DFT results

Compound; Symmetry; Functional; Remark; Result
In2ZnTe2Se2; P1, No. 1; r2SCAN and r2SCAN+rVV10; signs depend on the cell's orientation; "electrooptic constant r61 0.30 pm/V; electrooptic constant r51 -0.24 pm/V; electrooptic constant r21 0.22 pm/V; electrooptic constant r62 0.17 pm/V; electrooptic constant r31 -0.12 pm/V; electrooptic constant r13 -0.07 pm/V"
HfLaF7; P2_1, No. 4; DFT-r2SCAN; signs depend on the cell's orientation; "electrooptic constant r63 -0.04 pm/V; electrooptic constant r41 -0.03 pm/V"
C5H4MgN2O5; P21; r2SCAN and r2SCAN+rVV10; signs depend on the cell's orientation; "electrooptic constant r63 -1.71 pm/V; electrooptic constant r52 -1.55 pm/V; electrooptic constant r41 -1.11 pm/V; electrooptic constant r22 0.94 pm/V; electrooptic constant r43 0.67 pm/V; electrooptic constant r32 0.28 pm/V"
Fe2Se3S; Pm; DFT-r2SCAN; signs depend on the cell's orientation; "electrooptic constant r11 0.88 pm/V; electrooptic constant r21 0.63 pm/V; electrooptic constant r31 0.49 pm/V; electrooptic constant r13 -0.44 pm/V; electrooptic constant r23 -0.43 pm/V; electrooptic constant r62 0.30 pm/V"
Sn2B2O5; P1, No. 1; DFT-r2SCAN; signs depend on the cell's orientation; "electrooptic constant r22 0.17 pm/V; electrooptic constant r21 -0.12 pm/V; electrooptic constant r53 -0.11 pm/V; electrooptic constant r61 -0.08 pm/V; electrooptic constant r52 -0.05 pm/V; electrooptic constant r12 -0.01 pm/V"
Ag2ScAlTe4; I-4; r2SCAN and r2SCAN+rVV10; signs depend on the cell's orientation; "electrooptic constant r41 -6.91 pm/V; electrooptic constant r63 -6.81 pm/V; electrooptic constant r13 0.85 pm/V; electrooptic constant r51 0.78 pm/V"
GaGeAsSe; P3m1, No. 156; r2SCAN and r2SCAN+rVV10; signs depend on the cell's orientation; "electrooptic constant r33 -2.12 pm/V; electrooptic constant r51 -1.49 pm/V; electrooptic constant r13 -0.98 pm/V; electrooptic constant r22 -0.51 pm/V"
Sr6Bi2O11; P1; DFT-r2SCAN; signs depend on the cell's orientation; "electrooptic constant r31 1.13 pm/V; electrooptic constant r43 0.99 pm/V; electrooptic constant r32 0.93 pm/V; electrooptic constant r41 -0.87 pm/V; electrooptic constant r63 -0.65 pm/V; electrooptic constant r22 -0.48 pm/V"
FeAsP; Pmn2_1, No. 31; DFT-r2SCAN; signs depend on the cell's orientation; "electrooptic constant r23 -0.86 pm/V; electrooptic constant r33 -0.64 pm/V; electrooptic constant r13 -0.62 pm/V; electrooptic constant r42 -0.45 pm/V; electrooptic constant r51 -0.21 pm/V"
Pb2B2O5; P1; DFT-r2SCAN; signs depend on the cell's orientation; "electrooptic constant r51 -1.62 pm/V; electrooptic constant r23 -1.27 pm/V; electrooptic constant r63 -0.78 pm/V; electrooptic constant r11 -0.75 pm/V; electrooptic constant r21 0.68 pm/V; electrooptic constant r52 -0.55 pm/V"
Se2S; P21; r2SCAN and r2SCAN+rVV10; signs depend on the cell's orientation; "electrooptic constant r22 7.11 pm/V; electrooptic constant r63 4.41 pm/V; electrooptic constant r41 1.98 pm/V; electrooptic constant r52 1.63 pm/V; electrooptic constant r43 0.92 pm/V; electrooptic constant r61 0.78 pm/V"
HfAg2BaSe4; I222, No. 23; r2SCAN and r2SCAN+rVV10; signs depend on the cell's orientation; "electrooptic constant r52 -5.30 pm/V; electrooptic constant r41 -4.59 pm/V; electrooptic constant r63 -4.47 pm/V"